harmonic transition-state theory on optB88-vdW//rev-vdW-DF2 run on dissociation SiH3CH3* → SiH2CH3* + H* on the mixed Ru/Si-terminated RuSi(110) surface (CsCl structure) precovered with 6.2 CO per nm², surface cell area 0.97 nm² (remark: the same calculation in rev-vdW-DF2 missed its lab check on clean surfaces' barriers) finished: common logarithm of the rate constant of the back reaction in s⁻¹ per site, at 300 °C and unit coverages = 4.7, log10 of the reactive sticking coefficient at 300 °C, neglecting site blocking by the layer = -1.4
ωB97X-D3(BJ) run on reaction of WBr5 with CH3CH2OH to form W(CH3CH2O)Br4 and HBr in the gas phase finished: newly formed W–O bond distance in product 1 = 1.78 Å, Mayer bond order (MBO) of the newly formed W–O bond in the first product = 1.33, partial atomic charge (Hirshfeld) on W in product 1 = 0.49 e, length of the new hydrogen–bromine bond in the second reaction product = 1.42 Å, Mayer bond order of the new H-Br bond in the second product = 0.99
LAK with a full core hole on r²SCAN geometries run on amorphous indium gallium oxide with an atomic In:Ga ratio of 1:2, O atom (neighbours Ga at 1.91 Å (which has 4 O), Ga at 1.92 Å (4 O), In at 2.26 Å (5 O); 1.64 Å from the defect) at an O vacancy (charge +2; the missing O was bonded to 3 Ga; nearest metals Ga at 1.9 Å, Ga at 2.1 Å, Ga at 2.4 Å, Ga at 3.1 Å and In at 3.3 Å), broadened by 1 eV, energy scale aligned to the experimental peak of ZnO (remark: not checked against measurements; a learned potential made the glass) finished: σ_peak (O K-edge absorption, 1st of 4 peaks) = 1.51 Mb, σ_abs at O K-edge peak 2 of 4 = 0.77 Mb, photoabsorption cross-section σ at the 3rd of 4 O K-edge peaks = 0.36 Mb, absolute height of the 4th of 4 oxygen K-edge XAS peaks = 0.43 Mb
r²SCAN+rVV10//rev-vdW-DF2 run on N adatom on Ir(111) at an initial EtCp coverage of 1.9 nm⁻², surface cell area 1.61 nm² (remark: the same calculation in rev-vdW-DF2 missed its lab check on clean surfaces) finished: ΔE_form (ref. NH3(g) and H2(g)) = 0.66 eV